Calculated properties

near-interface Ge dangling-bond defect backed by one Ge and two Si at SiO₂ on relaxed Si₀.₅Ge₀.₅(001), 0.5 Å into the Si0.5Ge0.5 from interface 2, total charge 0, reaction: Ge-H → H in one of that atom's back bonds by r2SCAN (remark: one path at one site in one model; the products have a lower arrangement; only H's modes are counted, with one too many at the saddle; the same calculation in HSE06 missed its lab check) → zero-point energy contribution to the forward reaction barrier for hydrogen (¹H) -0.051 eV, ΔE_ZPE‡ (forward, D) -0.036 eV, ΔE_ZPE,rev (H) -0.019 eV, ΔZPE of the reverse barrier with deuterium -0.014 eV, zero-point vibrational energy (ZPVE) correction to the energy of reaction, with H -0.031 eV, ΔE_ZPE (reaction, D) -0.022 eV
oxygen vacancy (V_O) in the vicinity of the Al₂O₃/Si(001) interface, 0.5 Å into the amorphous Al2O3 from interface 2, the lower (001) face of Si against Al2O3, total charge +1, reaction: H in the O vacancy → the vacancy + H on a nearby anion by r2SCAN (remark: one path at one site in one model; the products have a lower arrangement; only H's modes are counted; not checked against measurements) → zero-point energy contribution to the forward reaction barrier for hydrogen (¹H) -0.070 eV, ΔE_ZPE‡ (forward, D) -0.049 eV, ΔE_ZPE,rev (H) -0.171 eV, ΔZPE of the reverse barrier with deuterium -0.121 eV, zero-point vibrational energy (ZPVE) correction to the energy of reaction, with H 0.101 eV, ΔE_ZPE (reaction, D) 0.072 eV
O vacancy near the nitrided SiO₂/4H-SiC interface (polar faces), 0.6 Å into the amorphous SiO2 from interface 2, the C face, (000-1), of 4H-SiC against nitrided SiO2, total charge 0, reaction: Si-C + H2 → Si-H + H-C by r2SCAN (remark: one path at one site in one model; may include a change elsewhere in the stack; the reactants have a lower arrangement; only H's modes are counted; not checked against measurements) → zero-point energy contribution to the forward reaction barrier for hydrogen (¹H) 0.024 eV, ΔE_ZPE‡ (forward, D) 0.017 eV, ΔE_ZPE,rev (H) -0.126 eV, ΔZPE of the reverse barrier with deuterium -0.089 eV, zero-point vibrational energy (ZPVE) correction to the energy of reaction, with H 0.150 eV, ΔE_ZPE (reaction, D) 0.106 eV
reaction Mo((CH3)3CN)2(N(CH3)2)2* → Mo(CH3C(CH2)(CH3)N)((CH3)3CN)(N(CH3)2)2* + H* on Si-terminated Mo3Si(110) by rev-vdW-DF2 → ZPVE correction to the forward barrier height -0.15 eV
model-3 Si dangling bond (back-bonds: 2 Si, 1 O) near SiO₂ on Si(001), 0.7 Å into the Si from interface 2, total charge 0, reaction: Si• + H2O → Si-OH + H by r2SCAN (remark: one path at one site in one model; the bonds that change differ from those named; the released atom ends up bonded, not free; only one step of a longer route, starting from an intermediate; only H's modes are counted; not checked against measurements) → zero-point energy contribution to the forward reaction barrier for hydrogen (¹H) -0.174 eV, ΔE_ZPE‡ (forward, D) -0.123 eV, ΔE_ZPE,rev (H) -0.080 eV, ΔZPE of the reverse barrier with deuterium -0.057 eV, zero-point vibrational energy (ZPVE) correction to the energy of reaction, with H -0.095 eV, ΔE_ZPE (reaction, D) -0.067 eV
•Si≡SiO2 dangling-bond center close to the interface between SiO₂ and (110)-oriented Si₀.₇₅Ge₀.₂₅ biaxially strained to Si, 1.4 Å into the amorphous SiO2 from interface 1, total charge 0, reaction: Si-H + NH3 → Si-NH2 + H2 by r2SCAN (remark: one path at one site in one model; an end point may not be fully relaxed; more than one step, with one saddle converged; only H's modes are counted, with one too many at the saddle; not checked against measurements) → zero-point energy contribution to the forward reaction barrier for hydrogen (¹H) -0.127 eV, ΔE_ZPE‡ (forward, D) -0.090 eV, ΔE_ZPE,rev (H) 0.030 eV, ΔZPE of the reverse barrier with deuterium 0.021 eV, zero-point vibrational energy (ZPVE) correction to the energy of reaction, with H -0.157 eV, ΔE_ZPE (reaction, D) -0.111 eV